Computed values

DD-RSH-CAM run on SrGaTaO5 [C2/c] finished: calculated bandgap energy = 6.54 eV
DFT-r2SCAN run on F3In2P3Sc2 [C2], +3% uniaxial strain along [010] finished: calculated bandgap energy = 0.80 eV